Computed values

When Ag1 Al1 S1 Se1 (I212121) is calculated with r2SCAN meta-GGA, the ρ_calc is 4.484 g/cc, the avg. NN distance r_NN is 2.370 angstrom, the cell length a is 5.757 angstrom, the cell parameter along the b axis is 5.953 angstrom, the unit-cell parameter c is 10.63 angstrom and the Se–neighbour distance averaged over the 4 closest atoms is 2.528 angstrom.
When La2CuAg (R3m) is calculated with r2SCAN meta-GGA, the ρ_calc is 6.331 g/cc, the avg. NN distance r_NN is 3.035 angstrom, the cell length a is 4.247 angstrom, the unit-cell parameter c is 22.63 angstrom and the average of the 6 shortest interatomic distances from the Cu site is 2.992 angstrom.
When B1 Co2 Si1 Zr1 (I4mm) is calculated with r2SCAN meta-GGA, the ρ_calc is 7.040 g/cc, the avg. NN distance r_NN is 2.231 angstrom, the cell length a is 3.603 angstrom, the unit-cell parameter c is 9.011 angstrom and the average of the 16 shortest interatomic distances from the Zr site is 2.829 angstrom.
When spinel magnesium indium selenide is calculated with HSE06 hybrid DFT, the ρ_calc is 5.209 g/cc, the avg. NN distance r_NN is 2.643 angstrom, the cell length a is 11.33 angstrom and the average of the 6 shortest interatomic distances from the In site is 2.749 angstrom.
When Rh2 Zn1 (Fd-3m) is calculated with r2SCAN meta-GGA, the ρ_calc is 9.953 g/cc, the avg. NN distance r_NN is 2.665 angstrom, the cell length a is 7.127 angstrom and the average of the 16 shortest interatomic distances from the Zn site is 2.987 angstrom.
We ran r2SCAN meta-GGA on Pb1 Si3 (P3m1) and found that its ρ_calc is 4.952 g/cc, its avg. NN distance r_NN is 2.438 angstrom, its cell length a is 4.072 angstrom, its unit-cell parameter c is 6.807 angstrom and its average of the 4 shortest interatomic distances from the Pb site is 2.607 angstrom.
We ran r2SCAN meta-GGA on As1 P1 Sn1 Zn1 (R3m) and found that its ρ_calc is 5.024 g/cc, its avg. NN distance r_NN is 2.463 angstrom, its cell length a is 4.061 angstrom, its unit-cell parameter c is 20.13 angstrom and its average of the 4 shortest interatomic distances from the Zn site is 2.440 angstrom.
When Al7 As1 N2 P4 (R3m) is calculated with r2SCAN meta-GGA, the ρ_calc is 2.779 g/cc, the avg. NN distance r_NN is 2.174 angstrom, the cell length a is 3.677 angstrom, the unit-cell parameter c is 63.65 angstrom and the average distance from the Al site to its first coordination shell is 2.252 angstrom.
We ran r2SCAN meta-GGA on Ag1 Ba2 Cu1 P2 (P-6m2) and found that its ρ_calc is 5.647 g/cc, its avg. NN distance r_NN is 2.803 angstrom, its cell length a is 4.365 angstrom, its unit-cell parameter c is 9.054 angstrom and its average of the 3 shortest interatomic distances from the Ag site is 2.520 angstrom.
When Ge1 O5 Sc2 (Cmc21) is calculated with HSE06 hybrid DFT, the ρ_calc is 4.176 g/cc, the avg. NN distance r_NN is 1.885 angstrom, the cell length a is 14.40 angstrom, the cell parameter along the b axis is 5.077 angstrom, the unit-cell parameter c is 5.275 angstrom and the average of the 4 shortest interatomic distances from the Ge site is 1.749 angstrom.
When Ag1 Pt1 (P4/nmm) (periodic 2/2 multilayer) is calculated with r2SCAN meta-GGA, the ρ_calc is 15.60 g/cc, the avg. NN distance r_NN is 2.793 angstrom, the cell length a is 2.794 angstrom, the unit-cell parameter c is 8.260 angstrom, the Ag–neighbour distance averaged over the 12 closest atoms is 2.858 angstrom and the Pt–neighbour distance averaged over the 12 closest atoms is 2.816 angstrom.
We ran r2SCAN meta-GGA on ordered Mg0.25Hg0.25Zn0.5Te (R3m) and found that its ρ_calc is 5.699 g/cc, its avg. NN distance r_NN is 2.704 angstrom, its cell length a is 4.458 angstrom, its unit-cell parameter c is 43.98 angstrom and its average of the 4 shortest interatomic distances from the Te site is 2.738 angstrom.
When Ag1 Al2 Zr1 (P4/mmm) is calculated with r2SCAN meta-GGA, the ρ_calc is 5.954 g/cc, the avg. NN distance r_NN is 2.898 angstrom, the cell length a is 4.209 angstrom, the unit-cell parameter c is 3.983 angstrom and the average of the 12 shortest interatomic distances from the Ag site is 2.924 angstrom.
We ran r2SCAN meta-GGA on Zn2MgAl2 (I4/mmm) and found that its ρ_calc is 3.962 g/cc, its avg. NN distance r_NN is 2.588 angstrom, its cell length a is 3.883 angstrom, its unit-cell parameter c is 11.62 angstrom and its average of the 8 shortest interatomic distances from the Mg site is 2.994 angstrom.
We ran GGA-PBEsol on ZrGaTl2 (I4/mmm) and found that its ρ_calc is 11.12 g/cc, its avg. NN distance r_NN is 2.937 angstrom, its cell length a is 4.153 angstrom, its unit-cell parameter c is 9.862 angstrom and its average of the 12 shortest interatomic distances from the Tl site is 3.128 angstrom.
We ran r2SCAN meta-GGA on potassium selenide (Pnma) and found that its ρ_calc is 2.553 g/cc, its avg. NN distance r_NN is 3.266 angstrom, its cell length a is 8.229 angstrom, its cell parameter along the b axis is 5.036 angstrom, its unit-cell parameter c is 9.866 angstrom and its average of the 7 shortest interatomic distances from the Se site is 3.316 angstrom. In the lab, K2Se (cubic, Fm-3m) shows a density of 2.29 g/cm³ (298 K).
When ordered TiGe0.25Si1.75 (P4mm) is calculated with r2SCAN meta-GGA, the ρ_calc is 4.453 g/cc, the avg. NN distance r_NN is 2.632 angstrom, the cell length a is 4.530 angstrom, the unit-cell parameter c is 8.372 angstrom and the average of the 10 shortest interatomic distances from the Ti site is 2.696 angstrom.
We ran r2SCAN meta-GGA on Ba2 O6 Sb1 (Fm-3m) and found that its ρ_calc is 5.573 g/cc, its avg. NN distance r_NN is 2.185 angstrom, its cell length a is 8.372 angstrom and its average of the 6 shortest interatomic distances from the Sb site is 1.963 angstrom.
We ran GGA-PBEsol on Mg1 Se2 Sn3 Te2 (R3m) and found that its ρ_calc is 6.008 g/cc, its avg. NN distance r_NN is 2.954 angstrom, its cell length a is 4.268 angstrom, its unit-cell parameter c is 41.72 angstrom and its average of the 6 shortest interatomic distances from the Sn site is 3.058 angstrom.
When ordered InAs0.75P0.25 (Cm) is calculated with r2SCAN meta-GGA, the ρ_calc is 5.341 g/cc, the avg. NN distance r_NN is 2.604 angstrom, the cell length a is 15.88 angstrom, the cell parameter along the b axis is 4.277 angstrom, the unit-cell parameter c is 7.400 angstrom and the β (conventional cell) is 117.8 deg.
When Sb1 Y1 Zr1 (P4/nmm) is calculated with r2SCAN meta-GGA, the ρ_calc is 6.549 g/cc, the avg. NN distance r_NN is 3.080 angstrom, the cell length a is 4.311 angstrom, the unit-cell parameter c is 8.237 angstrom and the average of the 8 shortest interatomic distances from the Zr site is 3.052 angstrom.
When Cd5 Hg1 S3 Se3 (P3m1) is calculated with HSE06 hybrid DFT, the ρ_calc is 5.559 g/cc, the avg. NN distance r_NN is 2.592 angstrom, the cell length a is 4.256 angstrom, the unit-cell parameter c is 20.87 angstrom and the average of the 4 shortest interatomic distances from the Cd site is 2.613 angstrom.
We ran r2SCAN meta-GGA on RbMgCl3 (Pm-3m) (-1% biaxial strain in the (110) plane) and found that its ρ_calc is 2.900 g/cc, its avg. NN distance r_NN is 2.691 angstrom, its minimum distance from Rb to its nearest neighbors is 3.504 angstrom, its distance from Rb to its farthest first-shell neighbor is 3.563 angstrom and its relative change in the (110) interplanar spacing is 0.667 %. In experiments on unstrained RbMgCl3 (6H, P63/mmc), the density is 2.77 g/cm³ (single crystal).
We ran r2SCAN meta-GGA on In1 Lu2 Zr1 (P4/mmm) and found that its ρ_calc is 9.089 g/cc, its avg. NN distance r_NN is 3.226 angstrom, its cell length a is 3.436 angstrom, its unit-cell parameter c is 8.605 angstrom and its average of the 12 shortest interatomic distances from the Lu site is 3.309 angstrom.
We ran GGA-PBEsol on Cu1 Ir3 Y2 (R-3m) and found that its ρ_calc is 13.30 g/cc, its avg. NN distance r_NN is 2.709 angstrom, its cell length a is 5.361 angstrom, its unit-cell parameter c is 12.31 angstrom and its average of the 6 shortest interatomic distances from the Ir site is 2.644 angstrom.
We ran r2SCAN meta-GGA on As5 B1 In4 (R3m) and found that its ρ_calc is 5.466 g/cc, its avg. NN distance r_NN is 2.476 angstrom, its cell length a is 4.161 angstrom, its unit-cell parameter c is 51.34 angstrom and its average distance from the As site to its first coordination shell is 2.551 angstrom.
We ran r2SCAN meta-GGA on Al2 Bi3 Ga3 Sb2 (C2) and found that its ρ_calc is 6.099 g/cc, its avg. NN distance r_NN is 2.693 angstrom, its cell length a is 14.02 angstrom, its cell parameter along the b axis is 6.274 angstrom, its unit-cell parameter c is 9.918 angstrom and its β (conventional cell) is 135.0 deg.
When Ba3SrPt2I2 (Pm) is calculated with GGA-PBEsol, the ρ_calc is 6.936 g/cc, the avg. NN distance r_NN is 3.205 angstrom, the cell length a is 6.393 angstrom, the cell parameter along the b axis is 4.634 angstrom, the unit-cell parameter c is 9.380 angstrom and the β (conventional cell) is 99.82 deg.
When Ge1 Ti2 (I4/mmm) is calculated with r2SCAN meta-GGA, the ρ_calc is 5.874 g/cc, the avg. NN distance r_NN is 2.732 angstrom, the cell length a is 3.325 angstrom, the unit-cell parameter c is 8.608 angstrom and the average of the 10 shortest interatomic distances from the Ti site is 2.783 angstrom.
We ran HSE06 hybrid DFT on ordered BeCdZn0.5Hg0.5S3 (Cm) and found that its ρ_calc is 4.694 g/cc, its avg. NN distance r_NN is 2.282 angstrom, its cell length a is 20.42 angstrom, its cell parameter along the b axis is 3.844 angstrom, its unit-cell parameter c is 6.685 angstrom and its β (conventional cell) is 109.0 deg.
We ran r2SCAN meta-GGA on Cu2InGaSe4 (I-4) and found that its ρ_calc is 5.173 g/cc, its avg. NN distance r_NN is 2.331 angstrom, its cell length a is 5.680 angstrom, its unit-cell parameter c is 12.49 angstrom, its In–neighbour distance averaged over the 4 closest atoms is 2.647 angstrom and its Ga–neighbour distance averaged over the 4 closest atoms is 2.454 angstrom.
When Co6 Cu3 Nb1 Ta2 (Immm) is calculated with GGA-PBEsol, the ρ_calc is 11.50 g/cc, the avg. NN distance r_NN is 2.498 angstrom, the cell length a is 4.075 angstrom, the cell parameter along the b axis is 5.797 angstrom, the unit-cell parameter c is 12.21 angstrom and the Nb–neighbour distance averaged over the 8 closest atoms is 2.500 angstrom.